HISS gives a (11-20) film of Rb2K2BeAs2 (about 8 Å thick (on the ordered crystal's own axes)) a calculated smallest direct gap of 0.889 eV.

PBEsol gives Cu(Pt) in CoMnNiPt (Pmmm) (1/8 substitution) a density of states within about 0.4 eV of the Fermi level of 1.254 states/eV per atom, a spin polarisation near the Fermi level of 21.03 %, a net spin moment of the cell of 35.44 μB and a largest spin moment on one atom of 2.897 μB.

r2SCAN predicts that AlGa3Ge2La2Pd2 (C2) has a density of 7.382 g/cm³, a mean distance to the nearest neighbour of 2.665 Å, a lattice constant a of 6.059 Å, a lattice constant b of 10.73 Å, a lattice constant c of 6.035 Å and a β of the conventional cell of 91.81 °.

TM gives Sr(Ba) (site 2 of 2) in Ba3O9ScZr2 (P-3m1) (1/6 substitution) (remark: doubtful: it includes the strain energy of another functional's geometry) a substitution energy of 0.34 eV.

r2SCAN gives neutral Cu(i) in AlAs4BGa2 (Cm) (48-site supercell, all Δμ = 0 relative to the elemental phases) a formation energy of 1.93 eV.

HSE06 predicts that the (010) surface of Hg3SSe2 (Cc) (19.3 Å film) has a calculated smallest direct gap of 0.639 eV.

PBEsol predicts that the (110) facet of AlMnRuTi (F-43m) (film 4.2 angstroms in thickness) (remark: doubtful) has a density of states within about 0.2 eV of the Fermi level of 0.735 states/eV per atom, a spin polarisation near the Fermi level of -35.37 % and a largest spin moment on one atom of 2.890 μB.

PBEsol gives Hf2O2TiZr (C2/m) a density of states within about 0.4 eV of the Fermi level of 0.365 states/eV per atom and an energy of mixing from HfTiO and HfZrO in the P2/m structure of 28.52 meV/atom.

r2SCAN gives weberite-type Ag2O7Te2 a density of states within about 0.4 eV of the Fermi level of 0.305 states/eV per atom.

r2SCAN gives As3Mg4P5 (P1) a formation energy of -0.43 eV/atom.

SCAN+rVV10 predicts that InN2Sc (Pmma) (remark: doubtful: it includes the strain energy of another functional's geometry) has a formation energy of -1.10 eV/atom.

HSE06 gives Cl(F) (next to 6 K) in F3FrK2 (P-3m1) (Cl doping level: 16.7%) a calculated widest gap near the Fermi level of 5.623 eV and a calculated gap between filled and empty levels of 5.623 eV.

r2SCAN predicts that Pb substituting for Ti (site 2 of 2) in Ti4MnSe8 (R-3m) (1 in 16) has a density of states within about 0.4 eV of the Fermi level of 0.341 states/eV per atom and a largest spin moment on one atom of 4.489 μB.

MVS gives the (001) surface of Nb3Al2C (P4132) (8.8 Å film) a work function of 3.96 eV.

BEEF-vdW gives neutral V(S) (site 3 of 5) in Hf3S5Te3Zr (Pm) (cell size N_atoms = 24) (remark: doubtful: the moment doesn't fit the electron count, so bands are partly filled on this k-mesh) a net spin moment of the cell of 1.331 μB and a largest spin moment on one atom of 0.217 μB.

PET-OMat-S (machine-learned potential) predicts that Ge3Mn6Si (R3m) has a transverse speed of sound in a polycrystal of 3.275 km/s and an elastic Debye temperature of 453.1 K.

r2SCAN+rVV10 predicts that CoFeTaTi (F-43m) has a density of states within about 0.2 eV of the Fermi level of 0.594 states/eV per atom, a mean Fermi velocity of 3.473 10⁵ m/s, a spin polarisation near the Fermi level of 64.19 % and a largest spin moment on one atom of 1.421 μB.

vdW-DF2 gives Al4As7GaIn3Sb (Pm) an energy of mixing from In3GaAl4Sb8 and In3GaAl4As8 in the Pm structure of 20.49 meV/atom.

r2SCAN-L predicts that the (110) facet of FeRuScTa (F-43m) (film 8.7 angstroms in thickness) has a density of states within about 0.2 eV of the Fermi level of 0.783 states/eV per atom.

r2SCAN gives neutral Cu(Rh) in Cu2Rh3Y (P6/mmm) (cell size N_atoms = 36) a mean outward shift of the defect site's first shell of neighbours of -0.037 Å and a largest shift of a host atom of 0.065 Å.

HSE06 gives neutral S(Te) in MgS5TeZn5 (P3m1) (cell size N_atoms = 48) a mean outward shift of the defect site's first shell of neighbours of -0.213 Å and a largest shift of a host atom of 0.313 Å.

HSE06 gives the (010) facet of InLaO3 (P2_1/m) (film 6.1 angstroms in thickness) a calculated band gap of 3.92 eV.

rVV10 gives a sheet of CoTeS (P3m1) (4 layers) a cleavage energy of 0.72 J/m2.

r2SCAN gives In(Ge) in Fe5Ge3 (P6_3/mcm) (1/12 substitution) a density of states within about 0.4 eV of the Fermi level of 0.584 states/eV per atom, a spin polarisation near the Fermi level of -47.50 % and a largest spin moment on one atom of 3.013 μB.

LDA predicts that As(Ge) (site 1 of 5) in Ge5Si2Sn5 (P3m1) (1/15 substitution) (remark: doubtful: it includes the strain energy of another functional's geometry) has a substitution energy of 0.22 eV.

r2SCAN gives BeCu2Cl4 (I-42m) a bulk modulus of 33 GPa.

r2SCAN predicts that RuSn2 (I4/mcm) has a density of states within about 0.2 eV of the Fermi level of 0.615 states/eV per atom.

PET-OMat-S (machine-learned potential) gives Fe12GaSn (P2/m) a shear modulus (Hill average) of 66.38 GPa, a Young's modulus (Hill average) of 170.7 GPa, a highest zone-centre vibration of the computed cell of 289.7 cm⁻¹, an energy of mixing from Fe6Ga and Fe6Sn in the R-3m structure of 4.453 meV/atom, a Poisson's ratio (Hill average) of 0.286 and a longitudinal speed of sound in a polycrystal of 5.160 km/s.

PBEsol predicts that ZrIr3B4 (P63/m) has a density of states within about 0.4 eV of the Fermi level of 0.276 states/eV per atom.

mBEEF gives the (11-20) facet of Mg2P2Sr (P-3m1) (film 6.4 angstroms in thickness) an electron affinity of 2.99 eV.

PBEsol predicts that Sb(Se) (site 1 of 6) in a sheet of Mo4S4Se6W (1/12 substitution) (remark: doubtful) has a net spin moment of the cell of 0.993 μB.

r2SCAN+rVV10 gives the (110) facet of AgSSe2SrY (Cmcm) (film 3.9 angstroms in thickness) an ionization potential of 4.98 eV.